First-principles data

At the r2SCAN meta-GGA level, MgIn9Bi2 (P4/mmm) shows an energy above hull of 96 meV/atom.
According to r2SCAN+rVV10, Rb₃Ge₂H₄ (C2/c, monoclinic) has an energy above hull of 88 meV/atom, a cohesive energy of 2.37 eV/atom, a states at Fermi level of 0.05 per eV per atom, an unenhanced Sommerfeld coefficient of 0.99 mJ/(mol K²) and a density of 2.61 g/cm³.
At the r2SCAN+rVV10 level, Sr₅P₃ (P6₃/mcm, hexagonal) shows an energy above hull of 0.0 meV/atom and a cohesive energy of 3.76 eV/atom.
At the r2SCAN meta-GGA level, In₅GaBi (P4/mmm, tetragonal) shows an energy above hull of 100 meV/atom.
When TiO (C2/m) is measured, the density is 4.93 g/cm³ (α, monoclinic, theoretical density). At the r2SCAN+U level, monoclinic TiO (C2/m) shows an energy above hull of 19 meV/atom and a density of 4.77 g/cm³.
At the r2SCAN meta-GGA level, Tm₃Co₁₁B₄ (P6/mmm, hexagonal) shows an energy above hull of 26 meV/atom, a states at Fermi level of 0.45 per eV per atom and an unenhanced Sommerfeld coefficient of 19.1 mJ/(mol K²).
At the r2SCAN+rVV10 level, Cs₂NbAt₂Br₄ (I4/mmm, tetragonal) (remark: One compound that might be among its lowest competing phases, Nb12At21Br (structure by analogy, space group Pcc2, with 68 atoms in its primitive cell), went uncalculated, so the energy above the hull may be too low) shows an energy above hull of 11 meV/atom.
At the r2SCAN meta-GGA level, ScIn₇ (Fm3̄m, cubic) shows an energy above hull of 59 meV/atom.
At the r2SCAN+rVV10 level, La₆OsCl₁₁ (C2/m, monoclinic) shows an energy above hull of 0.0 meV/atom, a cohesive energy of 5.12 eV/atom, a density of 4.70 g/cm³ and a formation energy with spin-orbit coupling of -2.425 eV/atom.
According to r2SCAN+rVV10, YTa₆Cl₁₈ (R3̄, rhombohedral) has an energy above hull of 0.0 meV/atom, a cohesive energy of 4.90 eV/atom, a density of 4.85 g/cm³ and a formation energy with spin-orbit coupling of -1.776 eV/atom.
At the r2SCAN+U+rVV10 level, Ag₃CuCl₈ (C2/m, monoclinic) shows an energy above hull of 3 meV/atom.
At the r2SCAN meta-GGA level, Tb₃Al (Pm3̄m, cubic) shows an energy above hull of 29 meV/atom.
At the r2SCAN meta-GGA level, MoCr₅Rh₆ (P2/m, monoclinic) shows an energy above hull of 27 meV/atom.
According to r2SCAN meta-GGA, Ti₅Mn₄Au (P4/mmm, tetragonal) has an energy above hull of 40 meV/atom.
At the r2SCAN meta-GGA level, CrCoPt₂ (P4/mmm, tetragonal) shows an energy above hull of 46 meV/atom.
At the r2SCAN meta-GGA level, KCoNpN₃ (P1̄, triclinic) shows an energy above hull of 81 meV/atom.